Pt<sub>2</sub>Sn<sub>2</sub>S<sub>2</sub>SbSe<sub>5</sub> in #8, far configuration / optB86b-vdW (remark: doubtful: it includes the strain energy of another functional's geometry) / pair interaction energy E<sub>int</sub> (negative values indicate attraction): 0.650 eV
BC<sub>8</sub>, 2D form, middle dopant–dopant configuration / SevenNet-0 (machine-learned potential) / pair interaction energy E<sub>int</sub> (negative values indicate attraction): 0.270 eV
V<sub>2</sub>Bi<sub>2</sub>O<sub>7</sub>Cl in #1, far configuration / PET-OMat-S+D3(BJ) (machine-learned potential) / pair interaction energy E<sub>int</sub> (negative values indicate attraction): -0.530 eV
Zn<sub>4</sub>Cd<sub>4</sub>Mg<sub>2</sub>TeS<sub>9</sub> in #160, far configuration / r2SCAN+SOC (remark: doubtful: it includes the strain energy of another functional's geometry) / pair interaction energy E<sub>int</sub> (negative values indicate attraction): -0.487 eV